Simulation summary

| Formula | Symmetry | Case | Theory | Ionization energy [eV] |
|---|---|---|---|---|
| AlGa2AsSb2 | P3m1, No. 156 | (11-20) face, 4.2 Å thin film | HSE | 5.51 |
| lead(II) oxide | - | free-standing 2D crystal | GGA-PBE | 4.67 |
| wolframite InTaO4 | P2/c | (010) surface, 5.8 Å film | GGA-PBEsol | 7.18 |
| IGZO | R3m, No. 160 | (11-20) face, 5.0 Å thin film | GGA-PBE | 5.87 |